W3MoO12 (P1, no. 1) / PBEsol / mean electronic relative permittivity 6.049 / long-wavelength refractive index (mean over directions) 2.459
Sn3GeSi (R3m, no. 160), +1.8% shear strain between [1-100] and [0001] / PBEsol / energy relative to the unstrained cell 0.795 meV/atom / shear stress 0.474 GPa
Ba2Zn2GeSn (P-6m2, no. 187) / MACE-MPA-0 (machine-learned potential) / shear modulus (Hill average) 22.10 GPa / Young's modulus (Hill average) 55.74 GPa / elastic constant C11 77.50 GPa / elastic constant C12 31.21 GPa / elastic constant C13 23.26 GPa / elastic constant C33 50.31 GPa
PtCoLaAs2 (I-4m2, no. 119) / HSE06 / theoretical band gap 0.00 eV